- hexagonal MoW₂TaN₄ (space group P-6m2): PET-OMat-S (machine-learned potential) minimum optical phonon frequency ω_min at the Γ point (imaginary modes negative) 84.01 cm-1